{"formula": "nickel disilicide", "sg": "No. 225", "case": "paired Ni and Si vacancies", "xc": "PBEsol", "remark": "not checked against measurements; which defect holds an off-stoichiometry is unsure", "binding energy (positive if they attract) (Si vacancy and Ni vacancy) [eV]": 0.08}
{"formula": "Ga on In's site beside a vacancy of Se in free-standing monolayer InSe", "xc": "HSE06", "remark": "not checked against measurements", "binding energy (positive if they attract) (between neutral defects) [eV]": -0.19}